Computed values

YSc2N3 (P-3m1) was studied in HSE06 with spin-orbit coupling where it matters, averaged at 300 K, over all directions, where its average hole effective mass (HSE06) equals 0.49 m0.
Within phonons alone in r2SCAN, at 300 K, Mg<sub>2</sub>HfB<sub>6</sub> (P6/mmm, no. 191) is found to have a r2SCAN electron mean free path at 300 K of 21.4 nm.
orthorhombic HoCrO<sub>3</sub> was studied in r2SCAN+U, where its ΔE<sub>f</sub> equals -3.27 eV per atom.
Within r2SCAN, Ag<sub>4</sub>ZnAl<sub>3</sub> (P-6m2, no. 187) is found to have a calculated density of 7.40 g/cc, a signed distance to the hull of all other phases (positive above) of 36 meV per atom, a cohesive energy (E<sub>coh</sub>) of 2.98 eV per atom and an electronic density of states at the Fermi level N(E<sub>F</sub>) of 0.27 per eV per atom.
Within r2SCAN, Ti<sub>4</sub>N<sub>3</sub> (C2/m, no. 12) is found to have a coherence length ξ of the defect-free superconductor calculated with the r2SCAN functional of 530 nm, a λ<sub>L</sub> (clean limit, r2SCAN) of 62 nm, an electron–phonon coupling constant times mean square phonon energy in r2SCAN of 787 meV² and an Allen–Dynes logarithmic average frequency of 35.4 meV.
Within G0W0 from r2SCAN, BaCa6Mg3Sn2Si6O24 (P-3) (gap: G0W0) (remark: may be a smaller cell's indirect gap) is found to have a calculated smallest direct gap from G₀W₀, neglecting the electron–hole interaction of 6.80 eV.
SbBO<sub>4</sub> (I4<sub>1</sub>/amd, no. 141) was studied in DD-RSH-CAM with spin-orbit coupling, where its calculated E<sub>g</sub>^dir − E<sub>g</sub> (DD-RSH-CAM) equals 0.03 eV.
Within r2SCAN, Co2AlB2 (Cmmm) is found to have a volume of 8.8 Å³ per atom.